Formula; Space group; Case; Functional; Remark; Result
Al4Ca; I4/mmm; Ca(i) center; r2SCAN + transition-state theory with r2SCAN vibrations; "this method missed its lab check on diffusion in compounds; a lower path may exist"; log₁₀(D_d / cm² s⁻¹) of the defect itself at 300 °C, perpendicular to the c axis -12.5
Si adatom on the Si/Zr-terminated (001) surface of C49 ZrSi2; -; ideal cut; r2SCAN + transition-state theory with r2SCAN vibrations; "this method missed its lab check on pure metals' adatoms; uses lower magnetic states in which it wasn't relaxed; this ideal face wouldn't be stable in equilibrium"; log10 of the single-defect diffusivity in the [100] direction in cm² s⁻¹ at 300 °C -6.0
Al vacancy on Al-terminated L12 Al3Sc(110); -; ideal cut, lowest-energy termination; PBEsol + transition-state theory with r2SCAN vibrations; the same calculation in r2SCAN missed its lab check on pure metals' adatoms; "decimal logarithm of the defect diffusivity in cm²/s for surface migration across [001] at 300 °C -11.1; decimal logarithm of the thickness-weighted surface mass diffusivity δD in cm³/s at 100 °C, across [001], in the stoichiometric crystal -29.6; decimal logarithm of the thickness-weighted surface mass diffusivity δD in cm³/s at 300 °C, across [001], in the stoichiometric crystal -22.6; decimal logarithm of the thickness-weighted surface mass diffusivity δD in cm³/s at 400 °C, across [001], in the stoichiometric crystal -20.7"
Cu adatom on Al-terminated θ-CuAl2(110); -; top atoms shifted to the lowest form found in the cut's own cell; RPBE + transition-state theory with r2SCAN vibrations; the same calculation in r2SCAN missed its lab check on pure metals' adatoms; "log10 of the single-defect diffusivity in the [1-11] direction in cm² s⁻¹ at 300 °C -6.9; base-10 logarithm of the surface mass-transport coefficient δD in cm³ s⁻¹ in the [1-11] direction at 100 °C, stoichiometric material -21.4; base-10 logarithm of the surface mass-transport coefficient δD in cm³ s⁻¹ in the [1-11] direction at 300 °C, stoichiometric material -17.6; base-10 logarithm of the surface mass-transport coefficient δD in cm³ s⁻¹ in the [1-11] direction at 400 °C, stoichiometric material -16.6"